r²SCAN run on Sc2SbSe in Pnma finished: λ_dip (reflectance) = 700 nm, reflectivity at the dip wavelength = 31 %
r²SCAN run on Hf3Ru4Sb in R-3m finished: λ_dip (reflectance) = 560 nm, reflectivity at the dip wavelength = 48 %
r²SCAN run on trigonal AgBi2Ni in P-3m1 finished: λ_dip (reflectance) = 550 nm, reflectivity at the dip wavelength = 60 %
r²SCAN run on tetragonal BaBi2Ca2O7 in I4/mmm finished: λ_dip (reflectance) = 710 nm, reflectivity at the dip wavelength = 3 %